crystal, system, theory, remark, result
"GaAs(110), with one OH on each top Ga and one H on each top As", "etch step *Ga + *OH + HF(g) → *Ga-F + H2O(g) (HF turning OH into H2O), surface unit cell of 1.35 nm²", r2SCAN+rVV10, "the surface is metastable, as it has a lower form", "ZPVE correction to the activation barrier from the adsorbed state -0.02 eV; ΔZPE of the transition state relative to the separated reactants 0.07 eV; zero-point energy change upon adsorption prior to reaction 0.09 eV; zero-point energy correction to the reaction energy, from separated reactants to separated products 0.02 eV"
the aqueous cleavage of the Si-Si bond of SiF3-Si(SiH3)3 (a cluster model of silicon) by water, "3 further explicit waters, in pure water, associative path", r2SCAN-D4/SMD//B3LYP-D4, this method missed its lab check, "ΔG‡ at 25 °C (maximum rise in G from the reactants or any prior minimum) 60.9 kJ mol⁻¹; log10 k (Eyring, per bond, k in s⁻¹, 25 °C, pure water) 2.1"
gaseous CBr2, name: dibromomethylene, ωB97M-V//ωB97X-D3(BJ), not checked against measurements, vertical first electron affinity 1.52 eV; EA (adiabatic) 1.88 eV; vertical detachment energy (VDE) of the anion 2.22 eV
a free-standing (111) film of 8 cation layers cut from polar orthorhombic (Pca21) ZrO2, "polar axis c, with 1 × (F⁻ added on the positive face and O replaced by F on the negative face) per 46 Å² cell", r2SCAN+rVV10, not checked against measurements, avg. bond length (cation layer no. 7 from the +P surface) 2.147 Å; avg. bond length (cation layer no. 8 from the +P surface) 2.120 Å